{"formula": "Na2CsH2F", "sg": "Immm", "case": "(010) face, 9.2 Å film", "xc": "r²SCAN", "electron affinity [eV]": 0.4}
{"formula": "Zn3Hg2S2Te3", "sg": "Imm2", "case": "(100) face, 8.4 Å film", "xc": "HSE", "electron affinity [eV]": 4.0}